Computed values

r2SCAN predicts that the bound B–vacancy pair, with the vacancy on the Al site, in AlTa2C (P63/mmc) (B coordinated by 4 Al and 6 Ta) (remark: not checked against measurements; the lowest interstitial has a host atom off its site, which may take a high barrier to reach; in the undisturbed crystal it would dissolve less, bind to vacancies more strongly and perhaps move faster) has an Eb of interstitial B to the vacancy (no ZPE, Eb > 0 for attraction) of 1.23 eV and an interstitial B–vacancy binding energy including zero-point energy (positive = attractive) of 1.32 eV.